Crystal & Symmetry & Theory & Static relative permittivity \\
\hline
RbLaO₂ & R-3m, #166 & r2SCANh & 18.2 \\